Calculated properties

compound	symmetry	system	method	remark	[E(slab + n F) − E(slab) − (n/2) E(F2)]/n without ZPE [eV]
Ag (silver)	Fm-3m	unsupported (111) film with a thickness of 1.19 nm, made, 5-atomic-layer slab, ordered F adsorption on the top side at a coverage of 6.9 × 10¹⁴ atoms/cm²	r²SCAN	not checked against measurements	-2.69